According to HSE06, monoclinic Au₃C₂O₈ [P2₁/c] has a calculated electronic band gap of 1.1 eV. According to r2SCAN, MgAgAuGa [F-43m] has a density of states at the Fermi level of 0.21 per eV per atom.